| crystal | symmetry | case | method | volume [Å³ per atom] |
|---|---|---|---|---|
| hexagonal EuCo3Sn2 | P6/mmm, no. 191 | - | PBE+U | 18.2 |
| hexagonal MnPdGa | P-62m, no. 189 | - | DFT (PBE) | 15.2 |
| trigonal CaBe2As2 | P-3m1, no. 164 | [0001] axis strained uniaxially by +2% | r2SCAN meta-GGA | 18.0 |
| KInH2O2 | Amm2 | at 6 GPa | PET-OMat-S (machine-learned potential) | 13.2 |